Within r2SCAN meta-GGA, YGaTeO₆ (space group P312) is found to have a density of 5.76 g/cm³, an energy above competing phases of -14 meV/atom and a cohesive energy of 5.17 eV/atom.
Within r2SCAN meta-GGA, ThRhSn (space group P6̄2m) is found to have a density of 11.13 g/cm³, an energy above competing phases of -113 meV/atom, a cohesive energy of 5.86 eV/atom and a states at Fermi level of 0.22 per eV per atom.
BaGa₂O₄ (space group I4̄) was studied in DFT (PBEsol), where its density equals 4.97 g/cm³.
TlMo₃Te₃ (space group P6₃/m) was studied in r2SCAN+rVV10, where its density equals 8.04 g/cm³, its energy above competing phases equals -87 meV/atom and its cohesive energy equals 4.32 eV/atom.
Within r2SCAN+rVV10, TiCuGaSi (space group Pmmm) is found to have a density of 6.42 g/cm³, a cohesive energy of 4.60 eV/atom and a states at Fermi level of 0.285 per eV per atom.
Experimentally, Tl2WO4 (hexagonal) has a density of 7.854 g/cm³. Tl₂WO₄ (space group C2/m) was studied in r2SCAN meta-GGA, where its density equals 7.88 g/cm³ and its cohesive energy equals 5.11 eV/atom.
Within r2SCAN meta-GGA, KIrPbH₆ (space group P4/nmm) is found to have a density of 6.27 g/cm³ and a cohesive energy of 3.00 eV/atom.
La₂SnS₅ (space group Pbam) was studied in r2SCAN meta-GGA, where its density equals 5.07 g/cm³, its energy above competing phases equals -12 meV/atom and its cohesive energy equals 5.02 eV/atom.
Pd2AuH2 (space group I4/mmm) was studied in r2SCAN meta-GGA, where its density equals 12.65 g/cm³, its energy above competing phases equals 5 meV/atom, its cohesive energy equals 3.35 eV/atom and its states at Fermi level equals 0.175 per eV per atom.
LiCaN (space group P4/nmm) was studied in rev-vdW-DF2, where its density equals 2.84 g/cm³ and its energy above competing phases equals 72 meV/atom.
Ba3P4 (space group Fdd2) was studied in r2SCAN+rVV10, where its density equals 4.26 g/cm³, its energy above competing phases equals -36 meV/atom and its cohesive energy equals 4.17 eV/atom.
Within DFT (PBEsol), Ir₂GeSi (space group P2₁/c) is found to have a density of 13.65 g/cm³ and a states at Fermi level of 0.56 per eV per atom.
NbON (space group I41md) was studied in r2SCAN meta-GGA, where its density equals 5.17 g/cm³, its energy above competing phases equals 87 meV/atom and its cohesive energy equals 6.59 eV/atom.
Zr3SnO8 (space group I-42m) was studied in r2SCAN meta-GGA, where its density equals 6.32 g/cm³ and its cohesive energy equals 6.81 eV/atom.
Within r2SCAN meta-GGA, Ta₆Sn₂B (space group P6̄2m) is found to have a density of 14.04 g/cm³, an energy above competing phases of 58 meV/atom, a cohesive energy of 6.86 eV/atom and a states at Fermi level of 0.44 per eV per atom.
In the lab, WAl5 (P63) shows a density of 5.742 g/cm³ (X-ray). WAl₅ (space group R3̄c) was studied in r2SCAN meta-GGA, where its density equals 5.83 g/cm³, its energy above competing phases equals 13 meV/atom, its cohesive energy equals 4.49 eV/atom and its states at Fermi level equals 0.24 per eV per atom.